Task: estimate the r2SCAN result for Ba2Pd6BiP (space group Pmmn, No. 59).
Answer: plasma frequency 2.34 eV, rms Fermi velocity 3.15 ×10⁵ m/s, resistivity times mean free path 31.1 ×10⁻¹⁶ Ω m², lowest plasma frequency 1.47 eV, highest plasma frequency 3.02 eV and resistivity times mean free path along best axis 19.8 ×10⁻¹⁶ Ω m²

In the lab, PrRu4Sb12 (Im-3) shows a bulk modulus of 111 GPa (filled skutterudite).
Task: estimate the r2SCAN result for PrRu4Sb12 (space group Im-3).
Answer: bulk modulus 104 GPa

Q: What does r2SCAN+SOC give for C12H19N5O2 (space group P-1, No. 2)?
A: The valence spin splitting is 0.00 meV, the valence spin splitting coefficient α is 0.00 eV Å, the conduction spin splitting is 0.00 meV and the conduction spin splitting coefficient α is 0.00 eV Å.

Q: What does r2SCAN+U give for Cs2MgMnF6 (space group R3m, No. 160)?
A: The formation energy is -3.27 eV per atom.

Task: estimate the r2SCAN result for Cs3RbF4 (space group I4/mmm, No. 139).
Answer: electron density of states mass 0.44 m_e, effective density of conduction states at 300 K 7.2e+18 per cm³, distance to the next conduction band 0.35 eV, hole mass 2.2 m_e, hole density of states mass 7.6 m_e and effective density of valence states at 300 K 5.2e+20 per cm³

Q: What does r2SCAN give for La2RhPt (space group P21/m, No. 11)?
A: The elastic constant (C46) is 4.4 GPa.

Task: estimate the r2SCAN result for Ca5Sn2 (space group Cccm, No. 66).
Answer: volume 32.5 Å³ per atom

Task: estimate the r2SCAN+rVV10 result for Cs5As2Br12 (space group R-3m, No. 166).
Answer: resistivity times mean free path along worst axis 596 ×10⁻¹⁶ Ω m²

Q: What does r2SCAN give for Hf2ZnGe2 (space group C2/m, No. 12)?
A: The reflectance (450 nm) is 49 %, the reflectance (550 nm) is 52 %, the reflectance (633 nm) is 52 % and the reflectance (650 nm) is 52 %.

Q: What does r2SCAN give for HfPd5Ge (space group P4/mmm)?
A: The plasma frequency is 2.94 eV, the rms Fermi velocity is 5.30 ×10⁵ m/s, the resistivity times mean free path is 36.6 ×10⁻¹⁶ Ω m², the lowest plasma frequency is 2.84 eV, the highest plasma frequency is 2.98 eV and the resistivity times mean free path along best axis is 34.4 ×10⁻¹⁶ Ω m².

Task: estimate the r2SCAN result for Ba2Pd7ZnP3 (space group I-4m2).
Answer: colour CIELAB (L*) 74, colour CIELAB (a*) 2, colour CIELAB (b*) 1 and colour CIELAB (C*) 2

Q: What does r2SCAN give for RhIrZnGe (space group F-43m, No. 216)?
A: The reflectance (450 nm) is 51 %, the reflectance (550 nm) is 50 %, the reflectance (633 nm) is 49 % and the reflectance (650 nm) is 50 %.

Task: estimate the r2SCAN result for NbRu2Zn (space group P4/mmm).
Answer: reflectance (450 nm) 57 %, reflectance (550 nm) 56 %, reflectance (633 nm) 53 % and reflectance (650 nm) 52 %

Task: estimate the r2SCAN result for Ca4Pd2N (space group I4/mmm, No. 139).
Answer: resistivity times mean free path along worst axis 42.4 ×10⁻¹⁶ Ω m²

Q: What does r2SCAN give for Ca16PdAl12 (space group Cm, No. 8)?
A: The magnetic moment is 0.02 μB per atom.

Task: estimate the r2SCAN+U result for Ba2MnTaO6 (space group C2/c, No. 15).
Answer: electron density of states mass 3.6 m_e, effective density of conduction states at 300 K 1.7e+20 per cm³, distance to the next conduction band of its spin 0.41 eV, hole mass 1.2 m_e, hole density of states mass 1.3 m_e and effective density of valence states at 300 K 3.9e+19 per cm³